Computed values

Formula  Symmetry  Case  Method  Remark  Result
theta-alumina  -  complex formed by a Zn atom occupying an Al lattice site and an Al vacancy, at the global minimum of its migration energy profile  GGA-PBEsol  the pair may not be bound; a rival form or path lies close; not checked against measurements  P_min (q = -4, EF at VBM), lowest principal value of the elastic dipole tensor Pij (P > 0 for expansion) -5.1 eV; elastic dipole tensor, middle principal component, q = -4, EF at VBM, positive if the defect expands the lattice 9.2 eV; highest elastic dipole principal value for the defect with charge -4, Fermi level at the top of the valence band (expansion positive) 17.6 eV
4H-silicon carbide  No. 186  complex formed by a vanadium atom occupying a Si lattice site and the H interstitial, minimum-energy configuration at every charge state  r²SCAN  not checked against measurements  P_min (q = +1, EF at VBM), lowest principal value of the elastic dipole tensor Pij (P > 0 for expansion) 4.2 eV; elastic dipole tensor, middle principal component, q = +1, EF at VBM, positive if the defect expands the lattice 13.4 eV; highest elastic dipole principal value for the defect with charge +1, Fermi level at the top of the valence band (expansion positive) 14.0 eV